Computed values

Compound; Theory; γ_int [J m⁻²]
InAlAs2(001) contacted by LaSi2; DFT (r2SCAN); -0.391
SiGe(001) contacted by Bi; DFT (r2SCAN); 0.531
NbSi2 on InAlP2(110); DFT (r2SCAN); 1.42
ErSi on CdS(0001); DFT (r2SCAN); -1.51
Sc on Ge(001); DFT (r2SCAN); -3.70
InP(001) contacted by Ho; DFT (r2SCAN); -3.95
ZnSe(001) contacted by HfGe2; DFT (r2SCAN); -0.0883
Ir on Ga2AsSb(110); DFT (r2SCAN); 0.785
Sn on InAs(001); DFT (r2SCAN); 0.178
Ge(111) contacted by Ni2Si; DFT (r2SCAN); 1.04
CdSe(10-10) contacted by NbSi2; DFT (r2SCAN); 1.46
InAlAs2(110) contacted by Pt2Ge; DFT (r2SCAN); 0.358
AlP(001) contacted by NiGe; DFT (r2SCAN); 1.23
ScSi on ZnSe(110); DFT (r2SCAN); -0.639
Si(111) contacted by ZrSi; DFT (r2SCAN); 0.858
CoAl on BP(001); DFT (r2SCAN); 1.54